Relaxed structures from a DFT study of these cases:
- an O vacancy with added Cl near the interface of HfO2 on Si(001)
- an O vacancy near the interface of HfO2 on Si(001)

They can include metastable forms and reference structures, such as a clean host or a free molecule. Learned potentials proposed many of the starting structures, and made any amorphous part.

A periodic cell (ClH4Hf39O89Si104, charge +1), relaxed in r2SCAN:
237
Lattice="10.8885 0 0 0 10.8885 0 -0.3885 -0.5417 31.6355" pbc="T T T"
O 1.333 9.357 0.152
O 1.208 4.155 0.259
Si 7.646 8.375 0.383
Si 0.164 10.486 0.409
Si 5.36 10.7 0.428
Si 2.416 3.074 0.535
Si 7.45 3.18 0.718
Si 5.832 4.973 0.724
Si -0.005 5.19 0.652
Si 2.394 8.221 0.674
Si 1.246 1.318 1.671
Si 9.331 9.478 1.689
Si 6.544 1.336 1.824
Si 9.313 4.021 1.908
Si 3.981 4.107 1.923
Si 6.704 6.793 1.891
Si 3.931 9.494 1.871
Si 1.151 6.75 1.963
Si 8.021 -0.015 3.097
Si 10.735 2.605 3.131
Si 2.561 0.018 3.162
Si 5.292 8.126 3.216
Si 10.638 8.155 3.191
Si 5.23 2.659 3.269
Si 2.599 5.448 3.264
Si 8.067 5.47 3.278
Si 9.365 1.308 4.525
Si 1.198 4.02 4.511
Si 1.168 9.529 4.505
Si 6.673 9.521 4.51
Si 3.885 1.317 4.609
Si 6.642 4.068 4.556
Si 3.925 6.811 4.611
Si 9.394 6.805 4.638
Si 5.301 -0.036 5.899
Si 10.712 -0.029 5.906
Si 2.534 2.699 5.926
Si 8.019 2.696 5.888
Si 5.288 5.426 5.933
Si 10.771 5.404 5.909
Si 2.532 8.178 5.903
Si 7.997 8.172 5.92
Si 9.383 4.06 7.249
Si 1.176 1.34 7.269
Si 6.651 1.339 7.262
Si 3.913 4.061 7.272
Si 1.216 6.779 7.28
Si 6.65 6.808 7.276
Si 3.922 9.512 7.256
Si 9.36 9.508 7.285
Si 2.564 -0.01 8.6
Si 8.001 -0.019 8.639
Si 5.282 2.702 8.619
Si 10.728 2.713 8.627
Si 2.578 5.424 8.646
Si 8.033 5.44 8.596
Si 10.721 8.137 8.626
Si 5.272 8.155 8.627
Si 6.66 4.093 9.936
Si 3.901 1.347 9.979
Si 9.37 1.354 9.975
Si 1.208 4.058 10.004
Si 3.949 6.78 9.998
Si 9.378 6.772 10.002
Si 1.216 9.508 9.951
Si 6.617 9.52 10.004
Si -0.127 -0.001 11.3
Si 8.011 2.749 11.289
Si 5.322 5.415 11.344
Si 2.568 8.149 11.31
Si 7.967 8.114 11.332
Si 5.247 0.015 11.359
Si 2.559 2.69 11.376
Si -0.122 5.431 11.373
Si 6.602 1.47 12.644
Si 9.367 9.516 12.575
Si 3.96 4.056 12.699
Si 9.378 4.055 12.688
Si 1.279 6.791 12.721
Si 3.879 9.505 12.697
Si 1.193 1.325 12.752
Si 6.642 6.756 12.764
Si 8.004 0.064 13.816
Si -0.169 8.178 13.943
Si 2.533 -0.065 14.12
Si -0.173 2.718 14.087
Si 2.703 5.434 14.094
Si 8.059 5.378 14.102
Si 5.215 8.14 14.056
Si 5.301 2.78 14.153
Si 6.662 9.618 15.137
Si 9.245 1.328 15.323
Si 3.986 1.253 15.438
Si 1.238 4.109 15.386
Si 9.501 6.755 15.355
Si 1.129 9.426 15.45
Si 6.713 4.134 15.61
Si 3.998 6.806 15.612
Si 8.087 8.293 16.343
Si 2.585 2.658 16.627
Si 10.283 10.559 16.582
Si 5.535 0 16.749
Si 0.35 5.855 16.712
Si 2.017 7.611 16.66
Si 7.687 2.325 16.805
Si 5.883 5.979 16.965
O 6.866 7.416 17.143
O 9.118 9.409 17.161
O 6.591 1.164 17.297
Cl 3.881 3.985 17.723
O 1.901 1.896 17.859
H 8.373 2.822 18.022
O 4.989 9.896 17.955
O 10.464 0.328 18.079
H 2.186 8.027 18.07
O -0.039 5.395 18.212
O 5.807 5.87 18.615
Hf 5.923 8.02 19.172
O 7.701 8.874 19.279
Hf 9.158 10.201 19.347
Hf 0.922 1.346 19.479
O 3.877 7.913 19.634
O 1.629 10.251 19.563
Hf 3.637 10.036 19.7
O 10.539 2.826 19.797
O 8.033 0.891 19.887
O 4.307 1.093 19.895
O 8.542 6.133 19.872
Hf 10.092 4.84 19.969
O 5.988 3.019 20.111
O 10.096 8.716 20.304
Hf 3.964 3.186 20.372
O 2.482 4.573 20.55
Hf 6.834 4.954 20.525
O 5.489 9.728 20.593
O 8.495 3.771 20.704
O 10.438 0.351 20.808
Hf 6.214 0.921 20.782
O 6.497 7.18 20.865
O 2.105 2.015 21.008
O 4.818 5.067 21.119
Hf 3.308 6.618 21.194
Hf 8.415 7.83 21.223
Hf 9.186 1.992 21.415
O 0.313 5.277 21.546
Hf 0.839 9.558 21.491
O 1.507 7.632 21.608
O 2.935 10.079 21.628
O 7.701 9.821 21.816
O 7.288 1.917 22.213
O 4.085 2.842 22.349
Hf 1.613 3.821 22.317
O 9.127 6.332 22.449
O 4.38 7.691 22.379
O 5.225 0.416 22.633
O -0.25 2.823 22.573
O 6.903 4.926 22.557
Hf 3.183 0.827 22.796
Hf 5.722 9.084 22.754
O 10.181 8.713 22.852
O 3.027 5.43 22.974
Hf 0.152 6.758 23.034
O 1.066 -0.247 23.266
Hf 5.016 4.53 23.306
O 7.438 7.969 23.301
O 9.218 0.771 23.4
O 2.01 2.253 23.664
Hf 8.627 9.755 23.737
Hf 0.193 1.473 24.114
Hf 6.789 1.489 24.137
O 0.854 5.035 24.078
Hf 7.843 6.01 24.07
O 1.627 7.727 24.368
O 6.715 10.355 24.381
O 3.285 -0.254 24.523
O 6.003 3.258 24.48
O 5.729 6.014 24.547
O 4.992 8.618 24.77
O 9.934 6.659 24.867
Hf 2.618 6 24.989
O 3.674 4.247 25.131
O 8.558 4.419 25.24
Hf 1.643 9.565 25.311
O 5.133 1.319 25.6
O 0.263 2.862 25.558
O 8.881 9.615 25.719
O 0.716 0.396 25.809
O 8.012 1.51 25.78
Hf 10.524 4.803 25.802
O 7.657 7.039 25.887
Hf 4.761 10.273 25.937
Hf 5.683 7.28 26.13
Hf 4.412 2.993 26.44
O 3.666 6.859 26.505
O 1.419 5.668 26.576
Hf 9.414 7.772 26.609
O 0.357 8.703 26.762
O 3.045 9.502 26.818
Hf 7.809 3.295 26.878
O 5.956 4.206 26.922
O 6.239 9.221 27.062
Hf 8.021 -0.131 27.336
Hf 0.495 1.832 27.385
O 2.527 2.698 27.357
O 9.789 3.386 27.378
O 9.903 5.995 27.536
O 9.827 0.507 27.885
O 4.494 0.334 27.966
O 7.089 1.701 28.021
O 6.131 6.751 28.133
Hf 2.357 6.691 28.157
O 8.901 8.911 28.238
O 1.439 0.232 28.57
O 3.696 5.3 28.686
Hf -0.064 9.734 28.723
O 4.749 2.96 28.774
O 7.841 4.325 28.761
Hf 5.876 4.908 28.902
Hf 3.129 9.949 28.863
Hf 10.112 4.633 29.046
O 1.645 8.482 29.032
O 0.551 2.986 29.106
O 6.941 -0.432 29.212
Hf 2.527 3.632 29.169
O 1.22 5.382 29.203
O 4.37 8.429 29.232
Hf 6.363 8.491 29.21
Hf 5.644 1.177 29.304
O 7.496 7.351 30.491
O 10.204 10.263 30.533
O 4.412 -0.053 30.644
O 2.8 2.425 30.741
O 5.356 4.876 30.807
H 7.26 2.305 30.868
O 9.78 5.139 30.927
H 2.657 7.004 31.153
O 6.086 9.008 31.564

A periodic cell (ClH4Hf39O89Si104, charge +1), relaxed in r2SCAN:
237
Lattice="10.8885 0 0 0 10.8885 0 -0.3885 -0.5417 31.6355" pbc="T T T"
O 1.299 9.443 0.117
O 1.185 4.24 0.246
Si 7.611 8.43 0.352
Si 0.1 10.543 0.361
Si 5.303 10.736 0.38
Si 2.373 3.141 0.543
Si 10.848 5.268 0.623
Si 7.413 3.24 0.695
Si 5.794 5.028 0.698
Si 2.341 8.297 0.658
Si 1.179 1.388 1.64
Si 9.28 9.552 1.67
Si 6.486 1.398 1.782
Si 9.27 4.104 1.879
Si 3.939 4.189 1.914
Si 1.096 6.835 1.949
Si 6.657 6.861 1.862
Si 3.876 9.571 1.854
Si 2.51 0.105 3.139
Si 7.973 0.069 3.075
Si 10.691 2.695 3.109
Si 5.192 2.736 3.248
Si 2.557 5.542 3.248
Si 5.253 8.21 3.192
Si 10.591 8.244 3.183
Si 8.025 5.551 3.255
Si 9.319 1.405 4.506
Si 1.154 4.114 4.493
Si 6.604 4.153 4.539
Si 1.126 9.623 4.494
Si 6.628 9.609 4.494
Si 3.838 1.407 4.591
Si 3.883 6.909 4.597
Si 9.344 6.893 4.624
Si 5.261 0.061 5.888
Si 10.678 0.081 5.892
Si 2.495 2.801 5.91
Si 7.984 2.797 5.881
Si 5.253 5.525 5.917
Si 10.731 5.503 5.899
Si 2.498 8.281 5.896
Si 7.955 8.27 5.909
Si 9.345 4.166 7.25
Si 6.613 1.442 7.252
Si 1.143 1.454 7.269
Si 3.871 4.168 7.258
Si 1.176 6.888 7.271
Si 6.608 6.911 7.272
Si 3.885 9.617 7.258
Si 9.323 9.62 7.261
Si 2.539 0.111 8.606
Si 7.977 0.092 8.628
Si 5.245 2.815 8.603
Si 10.698 2.831 8.637
Si 2.545 5.539 8.638
Si 7.999 5.554 8.598
Si 5.241 8.266 8.634
Si 10.685 8.264 8.609
Si 6.614 4.205 9.929
Si 1.17 9.639 9.945
Si 3.89 1.466 9.989
Si 9.34 1.464 9.98
Si 1.176 4.192 10.012
Si 3.907 6.897 10.003
Si 9.34 6.915 9.991
Si 6.601 9.638 10.003
Si 10.73 0.119 11.328
Si 7.965 2.86 11.278
Si 5.291 5.535 11.349
Si 2.527 8.293 11.299
Si 5.267 0.147 11.371
Si 2.539 2.817 11.373
Si 10.736 5.603 11.363
Si 7.943 8.246 11.355
Si 9.314 4.223 12.621
Si 9.337 9.643 12.627
Si 6.625 1.579 12.708
Si 3.936 4.173 12.711
Si 1.23 6.978 12.736
Si 3.873 9.638 12.664
Si 1.182 1.463 12.758
Si 6.603 6.884 12.776
Si 8.025 0.181 13.938
Si 10.663 2.922 13.995
Si 2.666 5.601 14.049
Si 10.682 8.342 14.034
Si 2.577 0.071 14.111
Si 8.019 5.495 14.103
Si 5.16 8.268 14.058
Si 5.28 2.894 14.182
Si 6.588 9.726 15.178
Si 1.163 4.323 15.293
Si 9.306 1.563 15.353
Si 9.437 6.857 15.388
Si 4.005 1.376 15.517
Si 1.162 9.63 15.475
Si 6.671 4.245 15.632
Si 3.914 6.926 15.608
Si 7.969 8.344 16.358
Si 2.398 2.753 16.461
Si 0.118 0.561 16.591
Si 1.959 7.755 16.698
Si 7.707 2.483 16.846
Si 0.282 5.973 16.775
Si 5.561 0.116 16.871
Si 5.765 6.061 16.97
O 1.257 1.753 17.172
O 6.732 7.485 17.184
O 8.898 9.343 17.23
O 6.665 1.269 17.305
Cl 3.205 4.065 17.997
O 10.544 0.362 18.143
H 8.379 2.994 18.061
H 2.212 8.118 18.106
O 5.115 10.089 18.197
O -0.044 5.432 18.278
O 5.658 5.925 18.62
O 3.177 1.25 19.052
Hf 9.208 10.037 19.058
Hf 5.832 8.025 19.239
Hf 1.106 1.349 19.437
O 7.613 8.888 19.494
O 1.658 10.099 19.559
O 10.532 2.796 19.712
O 5.952 3.163 19.667
O 8.465 6.079 19.718
O 3.829 7.964 19.702
O 8.221 0.725 19.905
Hf 3.645 10.285 19.867
Hf 10.108 4.804 20.038
O 10.156 8.661 20.073
Hf 4.122 2.79 20.275
Hf 6.729 4.875 20.371
O 8.46 3.73 20.613
O 2.029 2.773 20.685
O 5.417 9.491 20.819
O -0.156 0.43 20.889
O 4.695 0.96 20.967
O 4.543 4.896 20.963
O 6.453 7.106 20.96
Hf 6.636 0.299 21.067
Hf 8.534 7.641 21.063
Hf 3.356 6.644 21.212
Hf 9.279 2 21.275
O 0.788 5.09 21.354
Hf 0.837 9.499 21.396
O 1.575 7.58 21.534
O 2.735 10.354 21.767
O 7.801 9.714 21.962
O 7.345 1.821 22.135
O 9.323 5.923 22.138
O 6.814 4.779 22.431
O 10.162 8.288 22.412
O 3.923 2.798 22.456
Hf 1.727 3.548 22.515
O 4.262 7.601 22.541
O -0.273 2.767 22.642
Hf 5.89 8.643 22.778
O 3.036 5.298 22.933
Hf 0.288 6.518 22.878
O 5.74 -0.068 23.133
Hf 3.682 0.721 23.093
O 7.727 7.75 23.229
Hf 5.027 4.353 23.317
O 9.111 0.665 23.394
O 1.886 1.66 23.4
Hf 9.126 9.539 23.57
O 0.362 10.116 23.568
Hf 7.9 5.812 23.945
O 0.892 4.877 24.053
Hf 0.065 1.323 24.184
Hf 7.159 1.364 24.193
O 1.585 7.542 24.293
O 3.242 10.032 24.336
O 5.764 5.908 24.437
O 6.065 2.957 24.452
O 9.932 6.559 24.689
O 5.452 8.624 24.751
Hf 2.651 5.918 24.955
O 3.688 4.121 25.1
O 4.165 1.256 25.189
O 8.61 4.318 25.151
Hf 1.541 9.401 25.275
O 0.369 2.799 25.51
O 8.755 9.463 25.492
O 6.513 0.16 25.688
O 8.48 1.641 25.713
O 0.842 0.36 25.836
Hf 10.564 4.731 25.756
O 7.682 6.795 25.812
Hf 4.674 10.206 25.86
Hf 5.757 7.14 26.156
Hf 4.307 2.81 26.425
O 3.71 6.843 26.393
O 1.458 5.631 26.536
Hf 9.367 7.667 26.524
O 0.28 8.606 26.693
O 2.973 9.404 26.824
Hf 7.846 3.264 26.855
O 5.933 4.069 26.866
O 6.066 8.968 27.142
Hf 7.903 -0.207 27.177
O 9.855 3.394 27.328
Hf 0.464 1.778 27.382
O 2.487 2.686 27.38
O 9.914 5.949 27.455
O 4.441 0.346 27.837
O 9.785 0.435 27.774
O 7.051 1.655 27.88
O 6.134 6.625 28.147
Hf 2.419 6.707 28.131
O 8.848 8.855 28.08
O 1.372 0.199 28.582
O 3.705 5.262 28.623
O 7.864 4.265 28.721
Hf -0.174 9.7 28.676
O 4.723 2.894 28.786
Hf 3.035 9.91 28.789
Hf 5.862 4.774 28.862
Hf 10.141 4.633 29.015
O 1.547 8.461 28.98
O 0.53 2.976 29.117
O 6.875 10.376 29.09
Hf 5.624 1.1 29.21
Hf 2.501 3.636 29.172
O 1.236 5.401 29.158
O 4.191 8.281 29.182
Hf 6.206 8.412 29.183
O 4.383 -0.091 30.542
O 7.473 7.404 30.466
O 10.101 10.252 30.479
H 7.216 2.363 30.842
O 2.77 2.459 30.761
O 5.336 4.887 30.765
O 9.774 5.197 30.874
H 2.608 7.064 31.149
O 6.013 9.026 31.533

A periodic cell (ClH4Hf39O89Si104, charge -1), relaxed in r2SCAN:
237
Lattice="10.8885 0 0 0 10.8885 0 -0.3885 -0.5417 31.6355" pbc="T T T"
O 1.318 9.341 0.149
O 1.187 4.151 0.268
Si 7.645 8.382 0.382
Si 0.15 10.472 0.393
Si 5.371 10.718 0.42
Si 2.393 3.067 0.538
Si 10.858 5.188 0.641
Si 7.437 3.176 0.722
Si 5.82 4.969 0.719
Si 2.387 8.213 0.666
Si 1.224 1.307 1.663
Si 9.325 9.473 1.694
Si 6.538 1.336 1.839
Si 3.928 9.497 1.847
Si 9.296 4.02 1.907
Si 3.967 4.098 1.918
Si 6.691 6.792 1.882
Si 1.136 6.745 1.953
Si 2.549 0.007 3.147
Si 8.012 -0.021 3.103
Si 10.716 2.598 3.123
Si 5.274 8.123 3.204
Si 10.628 8.147 3.191
Si 5.213 2.655 3.272
Si 2.579 5.438 3.257
Si 8.046 5.466 3.275
Si 9.353 1.304 4.526
Si 1.178 4.009 4.505
Si 1.158 9.522 4.499
Si 6.656 9.511 4.506
Si 3.865 1.305 4.602
Si 6.624 4.064 4.555
Si 3.907 6.805 4.6
Si 9.376 6.797 4.634
Si 5.281 -0.049 5.896
Si 10.703 -0.034 5.898
Si 2.508 2.681 5.92
Si 7.999 2.688 5.886
Si 5.265 5.418 5.928
Si 10.749 5.391 5.905
Si 2.516 8.167 5.898
Si 7.976 8.162 5.918
Si 9.36 4.049 7.25
Si 1.157 1.327 7.28
Si 6.629 1.328 7.256
Si 3.885 4.045 7.258
Si 1.196 6.769 7.274
Si 6.627 6.795 7.273
Si 3.904 9.497 7.256
Si 9.347 9.506 7.267
Si 2.548 -0.03 8.609
Si 7.987 -0.03 8.627
Si 5.251 2.687 8.607
Si 10.699 2.7 8.633
Si 2.55 5.4 8.635
Si 8.008 5.427 8.596
Si 5.246 8.134 8.629
Si 10.7 8.136 8.61
Si 6.621 4.078 9.926
Si 3.888 1.329 9.983
Si 9.338 1.342 9.984
Si 1.177 4.049 10.005
Si 3.917 6.747 9.992
Si 9.355 6.779 9.983
Si 1.194 9.486 9.957
Si 6.61 9.5 9.984
Si 5.258 -0.013 11.344
Si 10.736 -0.02 11.303
Si 7.956 2.737 11.287
Si 5.291 5.393 11.35
Si 2.532 8.098 11.31
Si 7.943 8.098 11.332
Si 2.53 2.672 11.367
Si 10.732 5.449 11.356
Si 9.303 4.104 12.639
Si 3.897 9.444 12.638
Si 9.346 9.491 12.58
Si 1.167 1.313 12.745
Si 6.586 1.433 12.669
Si 3.926 4.028 12.702
Si 6.614 6.737 12.768
Si 1.234 6.766 12.758
Si 8.012 0.042 13.845
Si 2.562 -0.144 14.029
Si 10.65 2.79 13.992
Si 10.662 8.155 13.982
Si 2.655 5.373 14.12
Si 8.008 5.383 14.138
Si 5.214 8.12 14.07
Si 5.22 2.705 14.16
Si 6.669 9.589 15.145
Si 9.289 1.369 15.275
Si 3.878 1.194 15.449
Si 1.199 4.021 15.408
Si 9.42 6.773 15.42
Si 1.128 9.441 15.394
Si 6.634 4.053 15.572
Si 3.954 6.781 15.6
Si 0.183 0.447 16.445
Si 1.983 2.063 16.518
Si 8.076 8.363 16.489
Si 1.972 7.609 16.622
Si 5.507 -0.014 16.722
Si 0.318 5.825 16.674
Si 7.683 2.295 16.759
Si 5.426 5.498 17.073
O 6.579 1.146 17.25
O 6.848 7.661 17.302
O 9.057 9.391 17.282
Cl 3.885 4.125 17.698
H 8.341 2.825 17.979
H 2.153 8.009 18.038
O 4.98 9.935 17.983
O 10.634 0.483 18.052
O 2.2 2.093 18.159
O -0.011 5.385 18.199
O 5.905 5.824 18.616
Hf 5.989 8.007 19.111
Hf 9.264 10.166 19.14
O 7.698 8.976 19.487
Hf 0.998 1.367 19.559
O 3.905 7.872 19.608
O 1.67 10.242 19.573
Hf 3.671 10 19.711
O 10.604 2.845 19.838
O 8.118 0.845 19.857
O 8.616 6.175 19.881
O 4.37 1.05 19.991
Hf 10.136 4.858 19.959
O 6.023 3.029 20.068
O 10.137 8.736 20.247
Hf 4.021 3.153 20.308
Hf 6.863 4.965 20.487
O 2.508 4.526 20.554
O 8.531 3.78 20.66
O 5.463 9.684 20.652
O 10.502 0.357 20.825
Hf 6.31 0.801 20.787
O 6.545 7.138 20.838
O 2.161 1.982 21.11
O 4.84 5.057 21.105
Hf 3.332 6.593 21.159
Hf 8.434 7.871 21.177
Hf 9.218 1.986 21.363
Hf 0.841 9.561 21.476
O 0.348 5.269 21.555
O 1.515 7.625 21.604
O 2.933 10.086 21.662
O 7.556 9.952 21.944
O 7.315 1.923 22.169
O 4.146 2.843 22.337
Hf 1.649 3.799 22.311
O 9.134 6.331 22.445
O 4.392 7.654 22.363
O 6.923 4.929 22.54
O -0.221 2.799 22.576
O 5.271 0.425 22.687
Hf 3.242 0.864 22.764
O 10.117 8.707 22.788
Hf 5.693 9.077 22.777
O 3.05 5.407 22.97
Hf 0.151 6.753 23.011
O 1.015 -0.323 23.327
Hf 5.051 4.512 23.276
O 7.429 7.983 23.292
O 9.206 0.775 23.418
O 2.041 2.227 23.695
Hf 8.608 9.761 23.732
Hf 7.84 6.026 24.033
Hf 0.207 1.452 24.1
Hf 6.788 1.488 24.079
O 0.861 5.032 24.073
O 1.628 7.714 24.367
O 3.294 -0.272 24.503
O 6.11 3.28 24.469
O 5.722 6.01 24.538
O 6.679 10.368 24.527
O 4.966 8.592 24.773
O 9.941 6.666 24.858
Hf 2.625 5.982 24.96
O 3.685 4.222 25.126
O 8.56 4.441 25.219
Hf 1.656 9.573 25.268
O 5.081 1.366 25.547
O 0.243 2.85 25.548
O 8.898 9.616 25.713
O 0.736 0.398 25.83
O 8.008 1.514 25.765
Hf 10.517 4.795 25.777
O 7.647 7.043 25.879
Hf 4.802 10.294 25.887
Hf 5.668 7.264 26.123
Hf 4.358 2.976 26.462
O 3.653 6.829 26.507
O 1.412 5.639 26.556
Hf 9.411 7.768 26.586
Hf 7.764 3.299 26.8
O 0.359 8.693 26.762
O 3.071 9.484 26.793
O 5.907 4.203 26.919
O 6.233 9.209 27.07
Hf 8.003 -0.124 27.292
Hf 0.458 1.826 27.371
O 2.482 2.702 27.371
O 9.743 3.37 27.355
O 9.894 5.986 27.519
O 4.491 0.359 27.925
O 9.809 0.492 27.877
O 7.067 1.714 27.988
Hf 2.304 6.663 28.123
O 6.104 6.747 28.138
O 8.887 8.896 28.226
O 1.428 0.223 28.569
O 7.813 4.332 28.736
O 3.65 5.3 28.705
Hf -0.071 9.721 28.693
O 4.716 2.964 28.787
Hf 3.127 9.935 28.787
Hf 5.848 4.901 28.887
Hf 10.046 4.615 29.018
O 1.654 8.466 29.015
O 0.498 2.978 29.106
O 6.948 -0.416 29.194
Hf 2.473 3.634 29.176
O 1.171 5.37 29.194
Hf 6.391 8.503 29.186
Hf 5.634 1.18 29.277
O 4.414 8.497 29.281
O 7.508 7.362 30.495
O 10.19 10.236 30.518
O 4.448 0.004 30.659
O 2.761 2.421 30.741
O 5.352 4.872 30.805
H 7.254 2.297 30.877
O 9.748 5.118 30.916
H 2.643 6.987 31.146
O 6.109 9.033 31.581

A periodic cell (ClH4Hf39O89Si104, charge -1), relaxed in r2SCAN:
237
Lattice="10.8885 0 0 0 10.8885 0 -0.3885 -0.5417 31.6355" pbc="T T T"
O 1.346 9.342 0.138
O 1.218 4.153 0.229
Si 7.649 8.36 0.371
Si 0.164 10.456 0.393
Si 5.374 10.699 0.429
Si 2.409 3.051 0.515
Si 10.878 5.173 0.625
Si 7.446 3.163 0.711
Si 5.82 4.952 0.728
Si 2.403 8.2 0.659
Si 1.244 1.295 1.652
Si 9.338 9.449 1.683
Si 6.558 1.317 1.832
Si 9.319 3.999 1.889
Si 3.978 4.068 1.916
Si 1.153 6.728 1.941
Si 6.711 6.772 1.879
Si 3.944 9.473 1.853
Si 2.571 -0.006 3.142
Si 8.035 -0.041 3.097
Si 10.74 2.584 3.116
Si 2.597 5.421 3.248
Si 5.301 8.105 3.205
Si 10.649 8.129 3.184
Si 5.237 2.633 3.271
Si 8.077 5.447 3.265
Si 9.383 1.284 4.517
Si 1.205 3.991 4.503
Si 6.656 4.044 4.547
Si 1.185 9.504 4.492
Si 6.685 9.49 4.506
Si 3.894 1.282 4.604
Si 3.933 6.783 4.591
Si 9.406 6.775 4.631
Si 5.314 -0.069 5.898
Si 10.736 -0.05 5.893
Si 2.542 2.665 5.918
Si 8.035 2.669 5.88
Si 5.297 5.402 5.916
Si 10.782 5.374 5.906
Si 2.549 8.15 5.892
Si 8.011 8.14 5.917
Si 9.398 4.025 7.248
Si 1.195 1.307 7.278
Si 6.671 1.308 7.254
Si 3.929 4.029 7.252
Si 1.237 6.751 7.271
Si 6.658 6.771 7.27
Si 3.94 9.473 7.258
Si 9.385 9.488 7.262
Si 2.59 -0.046 8.609
Si 8.034 -0.047 8.629
Si 5.297 2.671 8.601
Si 10.744 2.682 8.637
Si 2.602 5.388 8.632
Si 8.035 5.394 8.591
Si 5.294 8.119 8.634
Si 10.743 8.12 8.603
Si 6.67 4.035 9.945
Si 3.942 1.315 9.976
Si 9.387 1.321 9.992
Si 1.238 4.03 10
Si 3.978 6.723 9.997
Si 9.384 6.756 9.952
Si 1.238 9.469 9.956
Si 6.658 9.493 9.995
Si -0.097 -0.03 11.313
Si 8.007 2.692 11.324
Si -0.12 5.435 11.312
Si 2.596 8.092 11.3
Si 7.992 8.068 11.322
Si 5.315 0 11.355
Si 2.603 2.658 11.369
Si 5.347 5.357 11.364
Si 9.378 4.081 12.626
Si 3.97 9.444 12.627
Si 9.388 9.469 12.569
Si 1.242 1.307 12.748
Si 3.983 4.003 12.736
Si 1.275 6.738 12.695
Si 6.632 1.42 12.753
Si 6.673 6.715 12.767
Si 8.035 -0.055 13.891
Si -0.111 8.174 13.935
Si 2.657 -0.13 14.032
Si -0.165 2.775 13.998
Si 5.194 8.025 14.048
Si 2.683 5.399 14.074
Si 8.098 5.357 14.127
Si 5.309 2.762 14.278
Si 9.376 1.301 15.236
Si 6.682 9.435 15.183
Si 9.589 6.734 15.341
Si 1.285 4.017 15.413
Si 1.248 9.418 15.388
Si 3.97 1.18 15.504
Si 4.102 6.559 15.558
Si 6.825 4.126 15.738
Si 0.295 0.436 16.422
Si 8.242 8.265 16.438
Si 2.178 7.568 16.529
Si 2.087 2.088 16.559
Si 5.589 -0.101 16.748
Si 7.8 2.197 16.748
Si 0.469 5.852 16.681
O 6.718 1.014 17.246
O 9.098 9.331 17.302
O 7.234 7.319 17.448
Si 7.05 5.629 17.668
Cl 4.448 3.642 17.788
H 2.328 8.019 17.942
O 10.666 0.45 18.029
H 8.503 2.596 17.988
O 5.081 9.836 18.037
O 2.186 2.134 18.221
O 0.08 5.484 18.23
O 8.207 5.17 18.792
O 5.844 5.87 18.759
Hf 9.257 10.205 19.104
Hf 5.985 7.949 19.18
Hf 0.989 1.317 19.539
O 7.66 9.047 19.502
O 3.937 7.839 19.645
O 1.683 10.226 19.598
Hf 3.687 9.953 19.723
O 10.549 2.808 19.77
Hf 10.08 4.703 19.813
O 8.117 0.86 19.924
O 4.356 0.986 20.016
Hf 3.964 3.103 20.167
O 6.027 2.903 20.254
O 10.087 8.754 20.257
O 2.494 4.516 20.517
Hf 6.802 4.806 20.533
O 6.876 6.993 20.726
O 5.458 9.611 20.723
O 10.496 0.345 20.826
Hf 6.295 0.802 20.843
O 8.58 3.841 20.927
O 2.135 1.97 21.092
O 4.81 5.032 21.091
Hf 3.304 6.547 21.131
Hf 8.377 8.198 21.322
Hf 9.194 1.964 21.443
O 0.258 5.218 21.455
Hf 0.842 9.567 21.488
O 1.473 7.607 21.576
O 2.948 10.036 21.68
O 7.526 10.012 22.001
O 9.041 6.43 22.227
O 7.314 1.881 22.28
O 4.088 2.853 22.328
Hf 1.634 3.799 22.267
O 4.482 7.566 22.32
O -0.189 2.774 22.555
O 6.853 4.882 22.596
O 5.226 0.437 22.716
Hf 3.203 0.877 22.749
O 10.05 8.768 22.817
O 2.984 5.433 22.94
Hf 0.06 6.724 22.9
Hf 5.581 9.109 22.872
O 1.049 -0.289 23.301
Hf 4.95 4.518 23.268
O 7.362 8.044 23.314
O 9.274 0.762 23.421
O 2.047 2.253 23.704
Hf 8.565 9.839 23.841
O 0.782 5.053 24.007
Hf 7.777 6.06 23.987
Hf 0.233 1.468 24.107
Hf 6.644 1.518 24.147
O 1.556 7.747 24.309
O 3.286 -0.291 24.5
O 5.704 6.017 24.542
O 5.918 3.284 24.56
O 6.629 10.386 24.57
O 9.844 6.664 24.759
O 4.901 8.583 24.811
Hf 2.532 6.032 24.93
O 3.594 4.287 25.102
O 8.482 4.453 25.195
Hf 1.633 9.572 25.262
O 0.228 2.871 25.545
O 4.994 1.348 25.616
Hf 10.451 4.8 25.73
O 0.709 0.393 25.828
O 7.931 1.537 25.756
O 8.874 9.652 25.772
O 7.61 7.075 25.853
Hf 4.733 10.285 25.962
Hf 5.632 7.239 26.143
Hf 4.338 3.052 26.412
O 1.328 5.678 26.513
O 3.588 6.843 26.48
Hf 9.374 7.763 26.581
O 0.326 8.672 26.739
Hf 7.726 3.323 26.817
O 3.01 9.494 26.823
O 5.881 4.263 26.922
O 6.196 9.204 27.089
Hf 7.958 -0.108 27.338
O 9.705 3.376 27.333
Hf 0.436 1.833 27.372
O 2.459 2.721 27.354
O 9.831 5.98 27.478
O 9.773 0.507 27.883
O 4.457 0.325 27.977
O 7.031 1.727 28
Hf 2.258 6.677 28.1
O 6.07 6.754 28.148
O 8.861 8.884 28.227
O 1.393 0.229 28.567
O 7.782 4.338 28.741
O 3.614 5.31 28.682
Hf -0.104 9.722 28.687
O 4.694 2.975 28.763
Hf 3.086 9.936 28.847
Hf 5.813 4.911 28.907
Hf 10.02 4.618 29.003
O 1.607 8.464 29.011
O 0.468 2.982 29.092
O 1.13 5.375 29.149
O 6.92 -0.406 29.207
Hf 2.451 3.638 29.162
Hf 6.35 8.506 29.209
Hf 5.594 1.198 29.3
O 4.367 8.478 29.282
O 7.487 7.339 30.475
O 10.19 10.214 30.516
O 4.423 -0.018 30.67
O 2.765 2.402 30.706
O 5.308 4.861 30.813
H 7.238 2.287 30.858
O 9.756 5.105 30.903
H 2.653 6.982 31.13
O 6.106 9.013 31.556
